{"compound": "2H β-gallium monoselenide", "system": "+3.38% shear strain between [1-100] and [0001]", "method": "PBE+D3(BJ)", "nearest-neighbor distance averaged over all atoms [Å]": 2.459, "smallest first-neighbour distance of selenium [Å]": 2.475, "distance from Se to its farthest first-shell neighbor [Å]": 2.478}
{"compound": "InGaS2", "system": "sheet, on the lattice of InGaSe2", "method": "GGA-PBE", "nearest-neighbor distance averaged over all atoms [Å]": 2.445, "thickness between the outermost atoms [Å]": 4.818, "avg. NN distance at the S site (3 neighbors) [Å]": 2.508}
{"compound": "Ta6MnCoC8", "space_group": "C2/m", "system": "+2% biaxial strain in the (100) plane, other dimensions held", "method": "GGA-PBEsol", "nearest-neighbor distance averaged over all atoms [Å]": 1.894, "smallest first-neighbour distance of cobalt [Å]": 2.091, "distance from Co to its farthest first-shell neighbor [Å]": 2.091}
{"compound": "NbWTe4", "system": "two-dimensional (2D) nanosheet, +2% biaxial strain in its plane", "method": "GGA-PBE", "nearest-neighbor distance averaged over all atoms [Å]": 2.765, "thickness between the outermost atoms [Å]": 3.753, "smallest first-neighbour distance of niobium [Å]": 2.805, "distance from Nb to its farthest first-shell neighbor [Å]": 2.846}